Calculated properties

r²SCAN predicts that LaIrPdSn2 (P4/nmm) has an atomic volume of 22.2 Å^3/atom. r²SCAN+rVV10 gives ScTbK2Te4 (P2/m) an atomic volume of 33.5 Å^3/atom. r²SCAN+rVV10 gives C16H20N2 (P21/c) a theoretical direct gap E_g^dir of 3.00 eV. r²SCAN predicts that Nb3Mn8Rh (P3m1) has a maximum integrated spin magnetization within an atomic sphere of 3.12 Bohr magnetons.